First-principles data

Calculations on the CaO₂ (001) surface (Immm) (t_film = 6.8 Å) with SCAN+rVV10 (remark: doubtful: it includes the strain energy of another functional's geometry) yield a surface energy of 0.95 J/m2. Calculations on the TiCoAl₂ (112̄0) surface (R3̄m) (t_film = 6.9 Å) with DFT-r2SCAN yield a surface energy of 1.54 J/m2.